Q: What does PET-OMat-S (machine-learned potential) give for Y2Fe2In in Cmmm?
A: The formation enthalpy is -0.2 eV atom⁻¹.

Q: What does PET-OMAD-S (machine-learned potential) give for alpha-MoB2?
A: The formation enthalpy is -0.3 eV atom⁻¹.
In experiments on it, the formation enthalpy is -96.2 kJ/mol (hexagonal, 298 K).